cyclo[CH2CH2CH2CH2CHCH] adsorbed on Si/Ti-terminated C54-TiSi2(131) (axes a < b < c) / optB88-vdW//rev-vdW-DF2 (remark: the same calculation in rev-vdW-DF2 missed its lab check on binding energies) / harmonic ΔG_ads at 200 °C, 10 Pa: 0.19 eV / harmonic ΔG_ads at 300 °C, 10 Pa: 0.47 eV / harmonic ΔG_ads at 400 °C, 10 Pa: 0.75 eV
BHI₂ adsorbate on Mo(110) / r²SCAN+rVV10//rev-vdW-DF2 (remark: the same calculation in rev-vdW-DF2 missed its lab check on binding energies; some starts fell apart, so it may be short-lived) / harmonic ΔG_ads at 200 °C, 10 Pa: -0.26 eV / harmonic ΔG_ads at 300 °C, 10 Pa: -0.01 eV / harmonic ΔG_ads at 400 °C, 10 Pa: 0.24 eV
HCHO adsorbed on Ru(0001) / optB88-vdW//rev-vdW-DF2 (remark: the same calculation in rev-vdW-DF2 missed its lab check on binding energies) / harmonic ΔG_ads at 200 °C, 10 Pa: -0.07 eV / harmonic ΔG_ads at 300 °C, 10 Pa: 0.19 eV / harmonic ΔG_ads at 400 °C, 10 Pa: 0.45 eV
CH₂CHCCH bound to the silicon-terminated (101̄1) face of hexagonal-phase MoSi₂ / r²SCAN+rVV10//rev-vdW-DF2 (remark: the same calculation in rev-vdW-DF2 missed its lab check on binding energies) / harmonic ΔG_ads at 200 °C, 10 Pa: -2.41 eV / harmonic ΔG_ads at 300 °C, 10 Pa: -2.08 eV / harmonic ΔG_ads at 400 °C, 10 Pa: -1.76 eV